Calculated properties

| Compound | Symmetry | System | Functional | Remark | net magnetization [μ_B/atom] |
|---|---|---|---|---|---|
| Ni<sub>7</sub>Pd | R-3m | (11-20) slab, 6.3 Å film | optPBE-vdW | - | 0.63 |
| MgNi5 | Cmmm | (100) surface, 10.7 Å film | SOGGA | - | 0.39 |
| IrFeRuSi | F-43m | (110) slab, 6.2 Å film | r2SCAN+rVV10 | - | 1.04 |
| Y3MnAl3Si2 | P-62m | - | GGA-PBEsol | not the ground state | 0.20 |
| VHf<sub>4</sub>S<sub>8</sub>Se<sub>2</sub> | Cm | nanosheet, 1 layer | r2SCAN+D3(BJ) | - | 0.07 |
| Ni<sub>2</sub>Co | C2/c | - | GAM | - | 1.06 |
| Ba2Sr2TiCoO8 | Amm2 | - | HSE | - | 0.07 |
| AlFe<sub>5</sub>Ti<sub>4</sub> | P4/mmm | (110) slab, 8.2 Å film | r²SCAN | doubtful | 0.54 |
| Hf<sub>3</sub>Mn<sub>2</sub>S<sub>8</sub> | C2/m | - | r²SCAN | - | 0.77 |
| Ga<sub>2</sub>NiV | P4/mmm | (110) slab, 5.7 Å film | r²SCAN | doubtful | 0.24 |
| GaAlNi<sub>8</sub>Fe<sub>6</sub> | Cmmm | - | GGA-PBEsol | - | 1.15 |
| MnSe | P6<sub>3</sub>/mmc | (11-20) slab, 9.4 Å film | HISS | not the ground state | 2.50 |